According to ωB97M-V//PBE0-D3(BJ), the gas-phase reaction Sr(OiPr)2 → Sr(OiPr) + OiPr (remark: not checked against measurements) has a bond-breaking enthalpy at 298 K of 388.8 kJ/mol, a Gibbs free energy of reaction at 298 K and 1 bar of 342 kJ/mol, a Gibbs free energy of reaction at 500 K and 1 bar of 308 kJ/mol and a Gibbs free energy of reaction at 700 K and 1 bar of 273 kJ/mol.
According to hybrid DFT (HSE06), the C_O defect in monoclinic zirconia (P2_1/c, #14) (charge +2, spin 1, on the O site with 3 Zr at a mean 2.09 Å, about C1 symmetry, nucleus: O with 3 Zr at 2.04 to 2.14 Å, 2.71 Å from the atom with the most spin) (remark: this charge is never the stable one; the ground state is unsure) has a p-orbital spin population in the atom's PAW sphere of 0.037 electrons.
At the r2SCAN-D4/SMD//B3LYP-D4 level, the aqueous cleavage of the Si-Si bond of Si(OSiH3)2(SiH3)-SiH3 (a cluster model of silicon under its native oxide) by water (3 further explicit waters, in pure water, an alternative to the lowest path found, associative path) (remark: this method missed its lab check) shows a Gibbs energy of activation at 25 °C taken as the largest increase from the reactants or any preceding minimum of 89.4 kJ/mol.
At the scalar-relativistic Hartree-Fock level, an isolated pair of neutral Ca and Br atoms (lowest electronic state found, classical scattering by the repulsive part of the potential, by centre-of-mass energy) (remark: not checked against measurements) shows a σMT(E = 100 eV) of 4.39 Å², a σMT(E = 300 eV) of 2.50 Å², a σMT(E = 1000 eV) of 1.19 Å² and a σMT(E = 3000 eV) of 0.579 Å².
According to r2SCAN+rVV10, one Ir atom adsorbed on Si(111) with each topmost Si atom capped by a single Cl (remark: it lies within the top layers, so is no ordinary adatom; may depend on the cell and k-mesh) has a shortest distance to an Si atom at the most stable adsorption site of 2.35 Å, an adatom height at the lowest-energy site, relative to the outermost atom of the clean surface of -2.50 Å and a magnitude of the adatom's Hirshfeld magnetic moment (spin only) at the lowest-energy site of 0.11 μ_B.
According to ωB97M-V//ωB97X-D3(BJ), gaseous OF (name: oxygen monofluoride) has an adiabatic ionisation energy of 12.68 eV and an adiabatic electron affinity EA_ad of 2.19 eV.
According to r2SCAN+rVV10, one CO2 molecule in amorphous-phase SiO2 (at one cell's lowest site, centred 3.04 Å from the nearest atom of the undisturbed glass, closest contact O to O 3.04 Å, at rest) (remark: a learned potential made the glass) has a 7th highest harmonic frequency of the guest (host atoms fixed) of 60 cm^-1, a 8th highest harmonic frequency of the guest (host atoms fixed) of 60 cm^-1 and a 9th highest harmonic frequency of the guest (host atoms fixed) of 40 cm^-1.
At the RPBE + harmonic transition-state theory on rescaled rev-vdW-DF2 geometries and vibrations level, subsurface O migration toward the (111) surface of Cu (2.0 O atoms/nm², from its most stable site 2.15 to 4.3 Å deep to that up to 2.15 Å deep) shows a rate constant at 200 °C expressed as log₁₀(k/s⁻¹) of 4.6, a rate constant at 300 °C expressed as log₁₀(k/s⁻¹) of 6.0 and a rate constant at 400 °C expressed as log₁₀(k/s⁻¹) of 7.0.